Calculated properties

According to OFR2, Ag2Sb [Fm-3m] has a ΔEf of 0.12 eV per atom.